Within PBEsol+D3, Ag2S3(100) surface in Fdd2, No. 43 (film 12.0 angstroms in thickness) (remark: doubtful: it includes the strain energy of another functional's geometry) is found to have a surface energy of 0.58 J/m².